How well do first-principles methods describe PuAl4 (Imma)?

Density
- measured: 6.117 g/cm³ (X-ray density)
- calculated, r²SCAN: 6.22 g/cm³

Formation energy
- measured: -181 kJ/mol, or -0.3752 eV/atom (formation enthalpy)
- calculated, r²SCAN: -0.322 eV/atom